| compound | symmetry | theory | remark | highest zone-center phonon frequency [cm⁻¹] |
|---|---|---|---|---|
| ordered Cd$_{0.5}$Hg$_{0.25}$Zn$_{0.25}$Te | R3m, No. 160 | r²SCAN | without LO-TO splitting | 179 |
| InB$_{3}$AsBi$_{3}$ | Amm2, No. 38 | GGA-PBEsol | without LO-TO splitting | 550 |